Calculated properties

- GaInSe3 (Cmc21, #36), 2D sheet, 2L: DFT (LDA) calculated bandgap 1.04 eV
- NaIrS2 (P-3m1): HISS calculated bandgap 2.88 eV
- Pd2CoHf6 (Amm2, #38), (010)-oriented surface, 6.9 Å thick layer: DFT-PBEsol calculated bandgap 0.00 eV
- PtCaGe (P21/c, #14), (001)-oriented surface, 7.0 Å thick layer: DFT (r2SCAN) calculated bandgap 0.00 eV
- GaZnAg3Mg (P21/m, #11): HISS calculated bandgap 0.00 eV
- RhNiF6 (R-3, #148): hybrid DFT (HSE06) calculated bandgap 2.02 eV
- In2CuLa (Cmcm, #63), (110)-oriented surface, 8.3 Å thick layer: hybrid DFT (HSE06) calculated bandgap 0.00 eV
- rubidium hydrosulfide (Cmcm, #63): BLYP calculated bandgap 3.04 eV
- Rh3Mn2Mg (P4/mmm, #123), (110)-oriented surface, 8.5 Å thick layer: r2SCAN+rVV10 calculated bandgap 0.00 eV
- cadmium oxide (I4/mcm, #140), (101)-oriented surface, 8.0 Å thick layer: hybrid DFT (HSE06) calculated bandgap 1.83 eV; vs experiment: bulk CdO (phase not stated): band gap 0.84 eV (low-temperature data where available)
- scandium tantalate (Cmmm, #65): evGW@r2SCAN calculated bandgap 4.76 eV
- ordered CdS0.5Se0.5 (P3m1, #156), (11-20)-oriented surface, 6.3 Å thick layer: HSE06@PBE calculated bandgap 2.69 eV
- La5PAs4 (Immm), (100) surface, 4.3 Å film: hybrid DFT (HSE06) calculated bandgap 1.43 eV
- Ni5Ge, (100) film, about 11 Å thick, with Pt for the outermost Ni: hybrid DFT (HSE06) calculated bandgap 0.00 eV
- SnAgMg (F-43m, #216), (110)-oriented surface, 9.1 Å thick layer: DFT (LDA) calculated bandgap 0.00 eV
- Ag8Sc (I4/mmm, #139), (110)-oriented surface, 18.3 Å thick layer: HISS calculated bandgap 0.00 eV